Calculated properties

Zr (P63/mmc), H trapped at a vacancy, H next to 3 Zr; r²SCAN; minimum H-Zr distance: 2.01 angstrom; off-centre distance of hydrogen from the closest ideal zirconium site (vacated): 1.78 angstrom